Calculated properties

## ordered Ga2SeTe0.5S1.5 (P1, triclinic)
PET-OMat-S (machine-learned potential) results
energy of formation: -0.55 eV/atom